First-principles data

1. HfCu₅Al [P4/mmm, #123]: r2SCAN calculated density 8.661 g/cm^3, nearest-neighbor distance averaged over all atoms 2.483 angstrom, a 4.352 angstrom, lattice parameter c 5.297 angstrom, mean radius of the first coordination shell around the copper site 2.716 angstrom